formula	space group	system	functional	remark	specific surface energy [J/m²]	expt.
CuAl(11-20)	R-3m	6.9 Å film	PBEsol	-	1.30	-
Ge2N2O(010)	Cmc2_1	11.6 Å film	MACE-MPA-0 (machine-learned potential)	-	1.44	-
rutile GeO2(101)	P4_2/mnm	9.7 Å film	PBE	doubtful: it includes the strain energy of another functional's geometry	1.30	-
MnNbGe4(100)	C2/m	4.2 Å film	PBE	-	0.89	-
CsAg3S2	C2/m	(100) surface, 14.6 Å film	MACE-MPA-0 (machine-learned potential)	-	0.37	-
AlCo2Ti(110)	P4/mmm	8.3 Å film	vdW-DF-cx	doubtful: it includes the strain energy of another functional's geometry	2.25	-
ordered Ga0.8Al0.2P(100)	Imm2	5.8 Å film	PBE+D4	doubtful: it includes the strain energy of another functional's geometry	1.14	-
IrSbS(100)	Pmn2_1	5.8 Å film	PET-OMAD-S (machine-learned potential)	-	1.43	-
B2 RuAl	Pm-3m	(110) surface, 12.6 Å film	PBEsol	-	2.57	-
Mo2TiHfC4(010)	C2/m	7.8 Å film	r2SCAN	doubtful: it includes the strain energy of another functional's geometry	3.19	-
GaAl2Sb3	P3m1	(11-20) surface, 8.8 Å film	r2SCAN	doubtful: it includes the strain energy of another functional's geometry	0.61	-
rock-salt NaF(110)	Fm-3m	11.3 Å film	WC	doubtful: it includes the strain energy of another functional's geometry	0.62	-
Al3CuNi(11-20)	P3m1	4.1 Å film	PBE	-	1.36	-
ordered Zr0.5Ti0.5O2(100)	C2/m	5.2 Å film	SevenNet-l3i5 (machine-learned potential)	-	0.73	-
Ag2Ti2SiGe	Pmn21	(100) surface, 7.6 Å film	r2SCAN	-	1.66	-
Zn2AuNi2Ti(110)	P4mm	8.4 Å film	PET-OMat-S (machine-learned potential)	-	1.40	-
SnHfO4(100)	Cmmm	13.4 Å film	LAK	doubtful: it includes the strain energy of another functional's geometry	1.19	-
MgGaInO4(11-20)	R3m	8.4 Å film	PBEsol	-	1.24	-
hcp Pd	P63/mmc	(0001) surface, 9.1 Å film	PBEsol	-	1.56	Pd (fcc, Fm-3m): mean surface energy = 2.1 J/m²
PbWS4	I41/a	(001) surface, 11.6 Å film	LDA	doubtful: it includes the strain energy of another functional's geometry	0.28	-
NiAs-type CrSb(11-20)	-	6.0 Å film	PBE	-	1.07	-
CoMnB4(110)	Pmm2	7.1 Å film	MACE-MPA-0 (machine-learned potential)	-	1.69	-
scheelite-type ZrSiO4(001)	-	7.8 Å film	MACE-MPA-0+D3(BJ) (machine-learned potential)	-	1.20	-
CO2(0001)	P3_121	6.1 Å film	MACE-MPA-0 (machine-learned potential)	-	-1.02	-